DFT results

monoclinic K<sub>3</sub>CeTh<sub>2</sub>Se<sub>6</sub> (#12) by r2SCAN+rVV10 => calculated E<sub>g</sub> (with SOC) 0.00 eV